With HSE06 + transition-state theory with a kT/h prefactor, we obtain for a regular Si-O bond near the interface of amorphous HfO2 on amorphous SiO2 (1.3 Å into the amorphous SiO2 from interface 1, total charge 0, reaction: among the atoms of Si-O + HCl, a step that breaks Cl-H and forms O-H and Si-Cl) (remark: one path at one site in one model; a more direct path may be much lower; more than one step, with one saddle converged; not checked against measurements) a common logarithm of the forward rate coefficient in s⁻¹, with zero-point correction, at 125 °C of -20.5 and a common logarithm of the forward rate coefficient in s⁻¹, with zero-point correction, at 400 °C of -6.6.
With HISS + transition-state theory with a kT/h prefactor, we obtain for a Si dangling bond (backed by two Si and one Ge, a centre of the Pb family) near the interface of SiO2 on Si0.75Ge0.25(001) strained to the silicon lattice (0.9 Å into the Si0.75Ge0.25 from interface 1, total charge 0, reaction: Si-H + H2S → Si-SH + H2) (remark: one path at one site in one model; the reactants have a lower arrangement; not checked against measurements) a common logarithm of the forward rate coefficient in s⁻¹, with zero-point correction, at 125 °C of -3.7 and a common logarithm of the forward rate coefficient in s⁻¹, with zero-point correction, at 400 °C of 3.3.